First-principles data

SrNbO₃ (No. 221), in the SrTiO₃ lattice by PBEsol => mean density of states in a window of roughly ±0.2 eV centred on EF 0.206 states/eV per atom
TaNbO₅ (No. 6), under biaxial strain of -0.75% in the (001) plane by PBEsol => V/N 14 A^3/atom
InAlPAs (No. 156) by LDA => min. optical phonon freq. at Γ (imag. as negative) 65.98 1/cm
titanium dioxide (No. 152), -1% [0001] uniaxial strain by GFN1-xTB (tight binding) (remark: doubtful) => reciprocal of the direction-averaged inverse hole effective mass 2.602 m₀ [observed: unstrained TiO2 (anatase, I41/amd): hole mass 0.8 m_e (298 K)]